| compound | symmetry | system | theory | remark | work function [eV] |
|---|---|---|---|---|---|
| Mg₃Ir₂PdIn₃ | - | film with its surfaces parallel to the (101̄0) planes, about 13 Å thick (on the ordered crystal's own axes), with Ga for the outermost In | SOGGA | - | 4.04 |
| (110)-oriented Ni₃Bi₂Te₂ surface | C2/m | 11.3 Å film | DFT (PBEsol) | - | 4.39 |
| RuNi4 | I4/m | (110) surface, 7.9 Å film | r2SCAN meta-GGA | - | 4.63 |
| (110)-oriented WCu₄Al₃ surface | P4/mmm | 7.8 Å film | DFT (PBEsol) | - | 4.49 |
| (311)-oriented L12 Pt₃Sn surface | - | 7.2 Å film | DFT-LDA | - | 5.28 |
| Zr2BN | Cmcm | (001) surface, 4.8 Å film | DFT (PBEsol) | - | 3.39 |
| (101̄0)-oriented Sr₂CaAg₆ surface | P6/mmm | 21.2 Å film | AM05 | - | 2.80 |
| (112̄0)-oriented Sc₂Ag₂C surface | R3̄m | 9.7 Å film | HSEsol | - | 2.97 |
| Nb₂CSTe | P3m1 | ultrathin sheet, 2 layers | HSE06+D3(BJ) | doubtful | 5.76 |
| PdNi2Sn4 | C2/m | (001) surface, 5.1 Å film | r2SCAN meta-GGA | - | 4.43 |
| TiMoReS₆ | Cm | ultrathin sheet, 2 layers | HSEsol | - | 5.67 |
| (101̄1)-oriented V₄C₃ surface | R3̄m | 10.0 Å film | HSE06 hybrid DFT | - | 4.77 |
| MgRu₂Al₃ | - | film with its surfaces parallel to the (110) planes, about 9 Å thick (on the ordered crystal's own axes), with In for the outermost Al | DFT-LDA | - | 4.52 |
| (010)-oriented ZrCoSi surface | Pnma | 5.7 Å film | r2SCAN+rVV10 | - | 4.29 |
| Pt3Ni | R-3m | (11-20) surface, 6.8 Å film | HSE06 hybrid DFT | - | 4.79 |
| Co4Pd2Ni | R3m | (11-20) surface, 5.1 Å film | r2SCAN meta-GGA | - | 4.48 |
| (010)-oriented Ag₇Cu₃ surface | Amm2 | 4.0 Å film | DFT (PBEsol) | - | 4.63 |
| IrCo2Al | P4/mmm | (110) surface, 9.2 Å film | r2SCAN+rVV10 | - | 4.71 |
| InSn₂ | - | film with its surfaces parallel to the (001) planes, about 7 Å thick | PBEsol+SOC | - | 4.05 |
| CuAl₈ | - | film with its surfaces parallel to the (100) planes, about 8 Å thick ({110} on the underlying cubic axes), with Ga for the outermost Al | HSE06 hybrid DFT | - | 3.95 |
| (100)-oriented Ta₇Nb surface | I4/mmm | 7.0 Å film | DFT-LDA | - | 4.54 |
| (100)-oriented Ta₄W surface | I4/m | 3.6 Å film | rVV10 | - | 4.27 |
| (110)-oriented MoRh₂Al surface | P4/mmm | 4.0 Å film | v2-sregTM | - | 4.74 |
| (010)-oriented Rh₅Cu surface | C2/m | 5.6 Å film | r2SCAN meta-GGA | - | 4.96 |